Calculated properties

Bi3SbTe6 [P21/m], scheme: MBD-FI, parts: layers by HSE06+MBD-FI (on r²SCAN+rVV10's structures) -> HSE06+MBD-FI exfoliation energy 34.8 meV/Å^2
Sr$_6$CaSn(BO$_3$)$_6$ [R$\bar{3}$] by r2SCAN meta-GGA -> density ρ 4.28 g/cm^3, energy relative to competing phases -5 meV per atom, cohesive energy per atom 6.23 eV atom⁻¹